First-principles data

crystal & space group & case & functional & remark & energy of formation [eV per atom] \\
\hline
WMo2VTe8 & Pm & - & LDA & doubtful: it includes the strain energy of another functional's geometry & -0.2 \\
tetragonal WSnO5 & No. 107 & - & RPBE & doubtful: it includes the strain energy of another functional's geometry & -1.5 \\
YV4Mn3O12 & C2/m & - & PBE+U & - & -2.5 \\
Pb3ZrNb2O9 & Pm & - & SevenNet-l3i5 (machine-learned potential) & - & -2.1 \\
orthorhombic Ti2HfBa3O9 & No. 65 & - & revPBE & doubtful: it includes the strain energy of another functional's geometry & -3.0 \\
LaLuH6 & R-3m & - & PET-OMat-S (machine-learned potential) & - & -0.6 \\
orthorhombic Hf2GeTiO8 & No. 21 & - & PBEsol & - & -2.9 \\
tetragonal SnAuNi2 & No. 131 & - & MACE-MPA-0 (machine-learned potential) & - & -0.1 \\
MoSnSe3Te & - & two-dimensional crystal & optB88-vdW & doubtful: it includes the strain energy of another functional's geometry & -0.1 \\
hexagonal LiNaTe2 & No. 194 & - & PBEsol & - & -0.7 \\
monoclinic GaAgSSe & No. 5 & C2 ordering & PBE & - & -0.5 \\
tetragonal Ni3PtCo3W & No. 115 & - & LDA & doubtful: it includes the strain energy of another functional's geometry & -0.1 \\
MoAg6 & Fm-3m & - & MACE-MPA-0 (machine-learned potential) & - & 0.5 \\
rhombohedral SbInSeTe2 & No. 160 & - & LDA & doubtful: it includes the strain energy of another functional's geometry & -0.2 \\
hexagonal AuMnP & No. 189 & - & rev-vdW-DF2 & doubtful: it includes the strain energy of another functional's geometry & 0.2 \\
tetragonal IrHfCaSrO6 & No. 82 & - & MACE-MPA-0 (machine-learned potential) & - & -2.6 \\